Q: What does PBEsol on HSE06 geometries give for a gallium-site vacancy paired with a hydrogen interstitial defect in gallium mononitride (GaN) (charge -1, spin 1/2, about C1 symmetry, nucleus: N with 4 Ga at 1.95 to 1.96 Å, 2.98 Å from the atom with the most spin, the lower in isotropic coupling's size of 2 such)?
A: The a_iso(¹⁴N) is 3.11 MHz, the ¹⁴N anisotropic hyperfine constant b (A∥ = a + 2b) is 1.94 MHz, the CQ(¹⁴N) is -0.11 MHz and the net unpaired spin inside the atomic Voronoi polyhedron is 0.036 electrons.